First-principles data

clean (101̄0) face of AlN, reaction NH3(g) → NH2* + H* (dissociative adsorption; NH2 goes to the Al atom and H to the N atom) at two top atoms that face each other across a trough (bare Al and bare N), 1.23 nm² cell by r²SCAN+rVV10 → Bader charge of reacting Al (TS) 2.50 e, Bader charge of reacting H (TS) 0.50 e
bixbyite In2O3 (Ia-3), Bi on In's site, charge +1, spin 1/2, on the In site with 6 O at a mean 2.19 Å, about C2 symmetry, nucleus: In with 6 O at 2.15 to 2.20 Å, 3.89 Å from the atom with the most spin, mean of 2 alike by r²SCAN on HSE06 geometries → NQCC of ¹¹⁵In 144 MHz, Voronoi atomic spin population ρ 0.002 electrons
hydroxylated monoclinic ZrO2(001), with 7.5 bridging OH per nm², after replacing 7.5 OH per nm² by Br, removal of one surface atom as ZrBr4(g), 1.07 nm² cell by r²SCAN+rVV10 (remark: not checked against measurements; an upper bound) → ΔE_removal at the most favorable site found, with any ligands drawn from the surface 4.49 eV
chlorinated monoclinic HfO₂(1̄11) (2.3 terminal Cl nm⁻², 6.9 bridging Cl nm⁻²), one impact of a neutral 50 eV Ar atom, incident along the normal, aimed at a point 0.1 Å from the middle of the widest gap between the top atoms, on a line that passes 0.14 Å from O 0.6 Å below the top and 1.89 Å from Hf 0.1 Å below the top, slab at 0 K by r²SCAN molecular dynamics (remark: not checked against measurements; the slab is thin for this impact; one trajectory, not a mean) → relaxed depth of the remaining Ar relative to the host's highest atom, positive below 0.9 angstrom, distance from the Ar that stays to the nearest O atom (after relaxing) 2.46 Å, count of broken slab bonds among the remaining atoms after relaxation 12, post-relaxation number of new bonds between the remaining slab atoms 10
beta-Ga₂O₃, vacancy-Ca pair (V_Ga–Ca_Ga), on the Ga site with 4 O neighbours at a mean 1.84 Å and the Ga site with 6 O neighbours at a mean 2.00 Å, net spin 1 μB at charge -1 and 0 μB at charge -2 by HISS (remark: one charge is never the lowest (negative U); the host also self-traps holes; such values missed their lab check) → vertical luminescence energy for valence-band hole capture, initial defect charge -2 1.27 eV, vertical optical ionization energy, hole to the valence band, initial charge state -1 4.95 eV
a single Pd adatom on Os(0001) by r²SCAN+rVV10 → shortest interatomic distance to Os at the equilibrium adsorption site (lowest in energy) 2.58 angstrom, adsorption height at the most stable site, measured from the clean surface's topmost atom 2.01 angstrom, Bader charge at the most stable site -0.11 e, abs(ms) of the adatom from Hirshfeld partitioning, lowest-energy adsorption site 0.00 μB, hcp versus fcc hollow energy difference, hcp minus fcc -0.110 eV
NbP (I4₁md, tetragonal), unsupported 0.67-nm-thick nanosheet with (100) faces, made, 4 atomic layers, with 2.6 H atoms/nm² adsorbed in an ordered layer on the top face, 300 K, current along [010] by PBEsol + non-self-consistent spin-orbit coupling on rescaled r²SCAN geometries (remark: not checked against measurements) → ballistic conductance per unit width 3.75 G₀/nm, ballistic conductance normalised to cross-sectional area 0.437 ×10¹⁵ S/m², area-normalized ballistic conductance relative to bulk 7.51, conductivity normalised by its bulk value at the same constant τ 3.75, ballistic conductance relative to the clean film along the same crystal direction 0.921
clean anatase TiO₂(101) surface, ordered monolayer of the thiol C6H5F9S (R-SH → RS* + H*, R = 1H,1H,2H,2H-perfluorohexyl, H* on a surface anion) by rev-vdW-DF2 (remark: not checked against measurements; a small difference, which magnifies errors; at one density or more, protons moved, so the layer isn't quite the equation's product) → grafting energy per additional molecule between grafting densities of 2.07 and 2.58 nm⁻² (negative = favourable) -1.3 eV, grafting energy per additional molecule between grafting densities of 2.58 and 3.45 nm⁻² (negative = favourable) -1.1 eV
gaseous MoCl4(OiPr), name: tetrachloro(isopropoxo)molybdenum by binary-encounter-Bethe (BEB) theory on G0W0 levels//ωB97X-D3(BJ) (remark: not checked against measurements) → Maxwellian-averaged ionization rate coefficient at an electron temperature of 2 eV 6.1e-16 m³/s, Maxwellian-averaged ionization rate coefficient at an electron temperature of 3 eV 5.5e-15 m³/s, Maxwellian-averaged ionization rate coefficient at an electron temperature of 5 eV 3.8e-14 m³/s, Maxwellian-averaged ionization rate coefficient at an electron temperature of 10 eV 2e-13 m³/s
ordered Hf₀.₅Zr₀.₅O₂ (Cmmm, orthorhombic), Cd incorporated on the Zr sublattice by DD-RSH-CAM → (-1/-2) defect level above the top of the valence band 1.65 eV, (-1/-2) defect level below the bottom of the conduction band 4.87 eV
rutile TiO2 with 2 Al for Ti and 1 O vacancy in 8 formula units, lowest arrangement found, (110) film strained 50% of the way to the lattice of MoO2, space group Cm by r²SCAN+rVV10 (remark: not checked against measurements; the film keeps a shear from its dopants' order) → in-plane strain imposed via the basal lattice parameter (positive = tensile) 3.47 %, c-parameter misfit strain imposed on the film plane (+ tensile, − compressive) -2.93 %
gas-phase reaction GaH(C₂H₅)₂ + H₂ → GaH₂(C₂H₅) + C₂H₆ by transition-state theory with Eckart tunneling on ωB97M-V//ωB97X-D3(BJ) (remark: this method missed its lab check on rates) → log10 of the reaction efficiency k/k_coll at 100 °C in the high-pressure limit -21.0, log10 of the reaction efficiency k/k_coll at 200 °C in the high-pressure limit -17.5, log10 of the reaction efficiency k/k_coll at 300 °C in the high-pressure limit -15.1, log10 of the reaction efficiency k/k_coll at 400 °C in the high-pressure limit -13.5
pristine Ru(0001) slab, band of the Ru-C stretch of C bonded to O and Ru (one mode per cell) at the reacting site after the step W(CO)6 → W(CO)5* + CO*, 1.0 nm² cell by rev-vdW-DF2 (remark: not checked against measurements; the product may have lower forms) → infrared intensity I⊥ (per cell, field perpendicular to the surface plane) 0.2 km/mol
gas-phase reaction Sn(CH₃)₂F₂ + HF → Sn(CH₃)F₃ + CH₄ by PW6B95-D3(BJ)//ωB97X-D3(BJ) (remark: the same calculation in ωB97M-V missed its lab check on activation energies) → enthalpy of activation at 298 K (singlet pathway, from separated reactants) 94.4 kJ/mol
gaseous AlOCl2, name: dichlorooxoaluminium by binary-encounter-Bethe (BEB) theory on G0W0 levels//ωB97X-D3(BJ) (remark: not checked against measurements) → total electron ionization cross section at 200 eV 7.82 Å², total electron ionization cross section at 500 eV 4.56 Å², total electron ionization cross section at 1000 eV 2.75 Å²
β-Si₃N₄(0001) surface with 6.0 NH₂/nm² and 6.0 NH/nm², reaction N-H* + SiMe2Cl2 → N-SiMe2Cl* + HCl (first ligand exchange), 1.50 nm² cell by RPBE//r²SCAN+rVV10 (remark: not checked against measurements) → adsorption energy E_ads of the reactant (negative = exothermic) 0.18 eV
antipolar Pbca-ZrO₂ with 3.12% of the host cations replaced by yttrium and 3.12% by vanadium, stress-free, one quasi-random Zr30YVO64 cell by r²SCAN+rVV10 (remark: not checked against measurements) → shortest axis of the pseudocubic unit cell 5.029 angstrom, intermediate pseudocubic lattice parameter 5.084 angstrom, largest of the three pseudocubic cell lengths 5.257 angstrom
the gas-phase protolysis WO2ClI + HI → WO2I2 + HCl by ωB97M-V//ωB97X-D3(BJ) (remark: this method missed its lab check on activation energies) → enthalpy of activation at 298 K (singlet pathway, from separated reactants) 66.4 kJ/mol
Rh₂Si (Pnma, orthorhombic), Co2Si-type structure, axes b < a < c, in tension along [010], other stresses relaxed by r²SCAN → E (small strain) 220 GPa
zinc-blende InP, In on the P site, in its lowest form at each charge by HSE06 (remark: the spin is unsure) → ε(+1/0) − E_VBM at ΔV/V = -1.5% (hydrostatic) 0.710 eV, ε(+1/0) − E_VBM at ΔV/V = +1.5% (hydrostatic) 0.730 eV, (+1/0) transition level above the valence band maximum under -2% biaxial (001) in-plane strain, for the lowest-energy orientation 0.516 eV, (+1/0) transition level above the valence band maximum under +2% biaxial (001) in-plane strain, for the lowest-energy orientation 0.565 eV, CTL (+1/0) from the valence band edge at -1% strain, [110] uniaxial loading, most favourable orientation 0.648 eV, CTL (+1/0) from the valence band edge at +1% strain, [110] uniaxial loading, most favourable orientation 0.653 eV
diamond cubic Si (Fd3̄m, cubic), Pt-Al pair (Pt_Si–Al_Si), net spin 1 μB at charge 0 and 0 μB at charge -1 by HSE06 (remark: the spin is unsure; such values missed their lab check) → E(q = 0, Req of q = -1) − E(q = 0, Req of q = 0) 0.15 eV, dimensionless Huang–Rhys coupling constant S for the defect relaxing in charge state 0 from its charge -1 geometry 11, ħΩ (charge 0, 0/-1 configuration coordinate) 14 meV, E(q = -1, Req of q = 0) − E(q = -1, Req of q = -1) 0.17 eV, dimensionless Huang–Rhys coupling constant S for the defect relaxing in charge state -1 from its charge 0 geometry 11, ħΩ (charge -1, 0/-1 configuration coordinate) 15 meV
single magnesium atom on the (110) face of copper by transition-state theory on PBEsol with r²SCAN+rVV10's prefactor (remark: the same calculation in r2SCAN+rVV10 missed its lab check on barriers) → hopping rate per path in the easiest direction at 25 °C 1.3e+10 s⁻¹, hopping rate per path in the easiest direction at 100 °C 3.9e+10 s⁻¹, hopping rate per path in the easiest direction at 250 °C 1.3e+11 s⁻¹
an N vacancy near the interface of SiO2 on Si3N4 (model 2), 0.4 Å into the amorphous SiO2 from interface 2, at a site bonded to 3 Si by HISS (remark: one site in one model; a metastable level in HSE06; includes a wider rearrangement of the stack; the defect moves or rebonds away from this site; the same calculation in HSE06 missed its lab check) → thermodynamic charge-state transition energy (+1/0) measured from the valence band top of amorphous Si₃N₄ 3.37 eV
Cu2O (Pn-3m), N on O's site next to Zn on Cu's site, charge 0, C3v symmetry, local vibrational mode: the highest of 2, mainly a stretch of Zn-N by r²SCAN (remark: its lab check passed, but had no case like this) → harmonic frequency ω 706 cm-1, harmonic vibrational frequency with the defect's ¹⁴N replaced by ¹⁵N 691 cm-1